Computed values

At the r²SCAN level, S on Si's site next to interstitial O in diamond cubic Si [Fd-3m] (charge +2, Cs symmetry, local vibrational mode: the 2nd highest of 2, mainly a stretch of Si-O) shows a mode KE fraction on one Si (1.65 Å from defect O) of 0.45, a mode KE fraction on one Si (1.60 Å from defect O) of 0.42 and a fractional contribution of the defect's oxygen atom to the kinetic energy of the mode of 0.11.